formula & space group & system & method & result \\
\hline
Hf3Sn2Se5Te5 & P1 & - & r²SCAN+D3(BJ) & unit cell dimension a 3.877 Å; cell parameter along the b axis 6.628 Å; cell parameter along the c axis 17.09 Å \\
Ge6Si5C & Pm & P substituting for Ge (site 2 of 6), 1 in 12 & r2SCAN & unit cell dimension a 6.595 Å; cell parameter along the b axis 3.835 Å; cell parameter along the c axis 9.229 Å; average nearest-neighbor distance at the 4-coordinate dopant site 2.357 Å; lattice volume change on a per-atom basis -1.050 % \\
BeCu2SiTe4 & #121 & Cd-on-Cu substitution (Cd(Cu)), 12.5% Cd-doped & r2SCAN & unit cell dimension a 5.885 Å; cell parameter along the c axis 11.94 Å; average nearest-neighbor distance at the 4-coordinate dopant site 2.765 Å; lattice volume change on a per-atom basis 2.943 % \\
PtPdTe2Se2 & #7 & - & r2SCAN & unit cell dimension a 6.497 Å; cell parameter along the b axis 6.417 Å; cell parameter along the c axis 6.409 Å; D_calc 8.883 g/cc; mean nearest-neighbor separation 2.633 Å; angle β between the conventional lattice vectors a and c 90.52 ° \\
Ba2Bi & #139 & - & r2SCAN & unit cell dimension a 5.322 Å; cell parameter along the c axis 19.27 Å \\
Hf2TaS3Se3 & R3 & - & r²SCAN+D3(BJ) & unit cell dimension a 6.214 Å; cell parameter along the c axis 18.17 Å; D_calc 7.141 g/cc; mean nearest-neighbor separation 2.530 Å; average interlayer distance d 6.056 Å \\
YMoN3 & #40 & - & r2SCAN & unit cell dimension a 3.741 Å; cell parameter along the b axis 14.45 Å; cell parameter along the c axis 5.405 Å \\
MgMoN2 & #194 & Fe-on-Mo substitution (Fe(Mo)), substituted fraction x = 1/8 & r2SCAN & unit cell dimension a 2.914 Å; cell parameter along the c axis 10.49 Å; average nearest-neighbor distance at the 6-coordinate dopant site 2.151 Å; lattice volume change on a per-atom basis -0.033 % \\
HfSn3SSe7 & P3m1 & - & r²SCAN+D3(BJ) & unit cell dimension a 3.784 Å; cell parameter along the c axis 24.75 Å \\
MgAl2Se4 & I-4 & I substituting for Se, 1 in 20 & r2SCAN & unit cell dimension a 5.805 Å; cell parameter along the c axis 10.78 Å; average nearest-neighbor distance at the 3-coordinate dopant site 2.827 Å; lattice volume change on a per-atom basis 1.452 % \\
RuGa & #123 & (001) biaxial strain, ε∥ = -1.5% & PBEsol & unit cell dimension a 2.946 Å; cell parameter along the c axis 3.041 Å \\
WMoSe2Te2 & #164 & - & r²SCAN+rVV10 & unit cell dimension a 3.412 Å; cell parameter along the c axis 27.42 Å \\